First-principles data

According to HSE06, a near-interface Si dangling bond backed by three Si, HfSiO4 on Si(001) (0.5 Å into the Si from interface 2, the lower (001) face of Si against HfSiO4, total charge 0, reaction: Si• + HF → Si-F + H) (remark: one path at one site in one model; not checked against measurements) has an asymptotic reaction energy (separated reactants to separated products) of 0.29 eV.
At the RPBE level, Si dangling bond with mixed Ge/O/Si backbonding near the interface of a HfO2/SiO2 stack on Si0.75Ge0.25(001) pseudomorphic to Si (0.6 Å into the Si0.75Ge0.25 from interface 1, the upper (001) face of Si0.75Ge0.25 against SiO2, total charge 0, reaction: Si• + HF → Si-F + H) (remark: one path at one site in one model; not checked against measurements) shows an asymptotic reaction energy (separated reactants to separated products) of 0.32 eV.